DFT results

BiTlSe₂ [R3̄m], under biaxial strain of +2.4% in the (0001) plane by GGA-PBEsol => strain normal to the (0001) plane -2.832 %
TaSi3CGe3 [Cm] by GFN1-xTB (tight binding) (remark: without LO-TO splitting) => highest zone-center phonon 688 cm-1
LuLaO₃ [Pnma], +3% strain applied along the [001] axis by MACE-MPA-0+D3(BJ) (machine-learned potential) => volume 14.5 Å³/atom
CaH₄ZnO₄, atomically thin sheet, biaxial in-plane strain ε = -0.5% by rev-vdW-DF2 => electron effective mass 0.48 m_e